First-principles data

Y,W-codoped polar orthorhombic Hf₀.₅Zr₀.₅O₂ (Pca2₁) with 12.5% Y and 6.25% W on the cation sites, σ = 0, Hf₁₃Zr₁₃Y₄W₂O₆₄ SQS (one configuration), monodomain, direction 1 = longest axis, direction 3 = +P defined from the fluorite structure
functional: DFT-PBEsol
remark: not checked against measurements
piezoelectric stress coefficient e33: -1.65 C/m²
piezoelectric stress coefficient e31: -1.96 C/m²
piezoelectric stress coefficient e32: -1.66 C/m²
piezoelectric stress coefficient e15: -0.29 C/m²
piezoelectric stress coefficient e24: 0.67 C/m²

gaseous Ni(EtCp)2, name: bis(ethylcyclopentadienyl)nickel
functional: ωB97X-D3(BJ)
zero-point energy: 7.683 eV

ethylenediamine-assisted hydrolysis of the Si–O bond in the low-k organosilicate cluster model Si(OSiH₃)₂(CH₃)–OSiH₃ in aqueous solution, explicit solvation by 3 further H2O, 1 mol dm⁻³ etchant, by an associative mechanism
functional: r2SCAN-D4/SMD//B3LYP-D4
remark: this method missed its lab check
Gibbs free energy barrier at 25 °C (largest rise from the reactants or any preceding minimum): 55.1 kJ/mol
log₁₀(k_TST/s⁻¹) per bond (25 °C, [etchant] = 1 M): 3.1

anatase TiO2 (I41/amd), Al on Ti's site next to a vacancy of O, charge +2, spin 1/2, about C1 symmetry, nucleus: O with 3 Ti at 1.90 to 2.03 Å, 2.7 Å from the atom with the most spin
functional: DFT-HSE06
remark: the defect's images may have set the spin's place
isotropic hyperfine parameter a for ¹⁷O: -9.51 MHz
A_dip(¹⁷O) (A∥ = A_iso + 2A_dip): -7.46 MHz
net unpaired spin inside the atomic Voronoi polyhedron: 0.043 electrons
s-orbital spin population in the atom's PAW sphere: 0.001 electrons
integrated p spin density inside the atomic PAW sphere: 0.038 electrons

gaseous Cr(CO)3, name: tricarbonylchromium
functional: PBE0-D3(BJ)//ωB97X-D3(BJ)
remark: a ground state's spin is unsure
electronic energy of the singlet state with respect to the quintet state: 0.20 eV
quintet-to-triplet electronic energy change: 0.37 eV

OH-functionalized amorphous SiO₂ at 4.1 OH/nm², etch step (*O)2SiF2 + HF(g) + iPrOH(g) → (*O)SiF3 + *OH + CH3(CH(CH3)(OH))(g) (HF breaking the Si-O back bond, with iPrOH as the proton's relay; once the site has reacted with 1 HF), Si center, neighbors before reaction F (1.57 Å), F (1.58 Å), O (1.60 Å) and O (1.61 Å), scission of the 1.61 Å bond, 1.45 nm² cell
functional: transition-state theory on HSE06-D3(BJ)//r2SCAN+rVV10
remark: r2SCAN+rVV10 missed its lab check on barriers; one patch of a glass that a learned potential made; one site of one small amorphous model; the products lie above the transition state; the surface is metastable, as it has a lower form
log10 of the rate constant in s⁻¹ for passage from the adsorbed state through the TS at 25 °C: 3.8
log10 of the rate constant in s⁻¹ for passage from the adsorbed state through the TS at 250 °C: 7.8
log10 of the rate constant in s⁻¹ for passage from the adsorbed state through the TS at 600 °C: 9.9

gallium replacing one host atom in the outermost plane of the molybdenum (100) surface
functional: BEEF-vdW on rescaled rev-vdW-DF2 geometries
remark: the same calculation in rev-vdW-DF2 missed its lab check on pure metals; reference state: run without spin, though it may be magnetic
segregation energy E_seg with respect to the same type of site at a depth of 4.6 Å (negative if this site is favoured): -1.95 eV

bare NiAl(110), reaction [C6H6N]* + HfCl4 → Cl* + [C6H6N]HfCl3 at a full inhibitor layer of aniline (bound by aniline → C6H6N* + ½ H2; 4.3 per nm²), 0.92 nm² cell
functional: rev-vdW-DF2//r2SCAN+rVV10
remark: not checked against measurements
reaction energy from the separated reactants to the separated products: 0.61 eV

isolated S⁰–Hg⁰ atom pair, most stable electronic state found, E = 0 for the dissociated atoms
functional: scalar-relativistic ωB97M-V
remark: not checked against measurements
interatomic potential at 2.2 Å: -0.516 eV
interatomic potential at 2.4 Å: -0.450 eV

hydroxylated α-Al₂O₃(0001) slab bearing 15.3 bridging OH per square nanometer of surface, band of the O-H stretch of OH bonded to two Al (5 modes per cell) at the reacting site after the step O-H* + HfI4 → O-HfI3* + HI, in-plane cell area of 1.4 nm²
functional: DFT-PBEsol
remark: the product may have lower forms
average length of the stretching bonds: 0.974 Å

underdense amorphous InGaZnO₄ of density 5.24 g/cm³, O atom (neighbours Ga at 1.91 Å (which has 4 O), Zn at 1.92 Å (4 O), Ga at 1.94 Å (4 O), Zn at 2.43 Å (4 O); 2.71 Å from the defect) at an O vacancy (charge +2; the missing O was bonded to 2 In and 2 Zn; nearest metals In at 2.0 Å, Zn at 2.2 Å, Zn at 2.3 Å, Ga at 3.4 Å and Ga at 3.8 Å)
functional: HSE06 ΔSCF on r2SCAN geometries
remark: not checked against measurements; a learned potential made the glass; includes a lasting rearrangement of the glass; without the cell's charged background, about 0.2 eV higher per unit of positive charge
ΔBE(O 1s) relative to the O mean in the defect-free film: 0.84 eV

amorphous In-Ga-Zn oxide (In:Ga:Zn = 2:1:2), In atom (bonded to 5 O and 1 H; to 6 O without the defect; 2.15 Å from the defect) at an O vacancy holding two H (charge +2; as one H on metal and a hydroxyl; the missing O was bonded to 2 In, 1 Ga and 1 Zn; nearest metals Zn at 1.9 Å, In at 2.2 Å, Ga at 2.4 Å, In at 2.6 Å and Zn at 3.2 Å)
functional: HSE06 on r2SCAN geometries
remark: such values missed their lab check, which had only other elements; a learned potential made the glass
¹¹⁵In quadrupolar coupling constant C_Q: 228 MHz